First-principles data

bixbyite In2O3 (space group Ia-3), interstitial F, net spin 2 μB at charge +1 and 1 μB at charge 0 by HISS (remark: the same atoms are lower as another defect; such values missed their lab check) => effective phonon energy (charge +1, along the +1/0 configuration coordinate) 25 meV, relaxation energy (charge 0, from the geometry of charge +1) 1.31 eV, Huang Rhys factor (charge 0, from the geometry of charge +1) 41, effective phonon energy (charge 0, along the +1/0 configuration coordinate) 29 meV, emission width at 0 K (electron capture at charge +1) 0.52 eV
amorphous oxide with a metal composition of In:Ga:Zn = 2:1:1, Ga atom (bonded to 5 O at 1.85 to 1.98 Å), defect-free, quenched sample 8 by r2SCAN with semicore states (remark: such values missed their lab check; a learned potential made the glass) => quadrupole coupling C_Q of ⁷¹Ga 10.0 MHz
freestanding (110)-oriented rutile TiO2 (P42/mnm) film 4 cation layers thick, 2×1 cell, with 1 × (O replaced by 2 Cl) on each face per 38 Å² cell by one-shot HSE06 on r2SCAN+rVV10 orbitals and geometries (remark: this method missed its lab check; the k-mesh can miss a band edge) => ionisation energy (from the bulk band edge, mean of both faces) 8.80 eV
gaseous Ge(dmamp)2, name: bis(1-dimethylamino-2-methyl-2-propoxo)germanium by G0W0@ωB97X-D3(BJ)//ωB97X-D3(BJ) => binding energy of occupied level 13 (counted from the highest, with levels of like energy grouped) 13.5 eV, binding energy of occupied level 14 (counted from the highest, with levels of like energy grouped) 13.8 eV, binding energy of occupied level 15 (counted from the highest, with levels of like energy grouped) 14.2 eV, binding energy of occupied level 16 (counted from the highest, with levels of like energy grouped) 14.6 eV, binding energy of occupied level 17 (counted from the highest, with levels of like energy grouped) 15.0 eV, binding energy of occupied level 18 (counted from the highest, with levels of like energy grouped) 16.0 eV